DFT results

| Formula | Symmetry | Case | experiment | Method | Remark | Ionisation energy [eV] |
|---|---|---|---|---|---|---|
| Cs3In2AlTe6 | I4/mcm | (110) surface | - | r2SCAN+rVV10 | - | 3.21 |
| (001)-oriented ZnPtSe₂ surface | P4₂/mmc, no. 131 | - | - | r2SCAN+rVV10 | - | 5.06 |
| (111)-oriented cubic La₂O₃ surface | - | - | - | r2SCAN | - | 4.92 |
| BeSnAsP | Cc | (010) surface | - | r2SCAN | - | 5.24 |
| K₂(NO₂)(NO₃) | P2₁/m, no. 11 | (101) surface | - | r2SCAN | - | 5.19 |
| (001)-oriented CsLiCdSe₂ surface | I4̄m2, no. 119 | - | - | r2SCAN+rVV10 | - | 2.96 |
| h-MgO | P63/mmc | (0001) surface | MgO (Fm-3m): ionisation energy = 6.7 eV (MIES) | r2SCAN | - | 5.72 |
| (0001)-oriented MgF₂ surface | P3̄m1, no. 164 | - | - | r2SCAN+rVV10 | - | 10.09 |
| (001)-oriented ordered OsTe₁.₅Se₀.₅ surface | P2₁, no. 4 | - | - | r2SCAN+rVV10 | - | 4.97 |
| Nd6O7Se2 | P-3m1 | (01-16) surface | - | r2SCAN | 4f levels left out | 4.57 |
| (001)-oriented LaLu(BO₃)₂ surface | P1̄, no. 2 | - | - | r2SCAN | - | 6.09 |
| (100)-oriented Cs₂NaYBr₆ surface | I4/m, no. 87 | - | - | r2SCAN | - | 6.67 |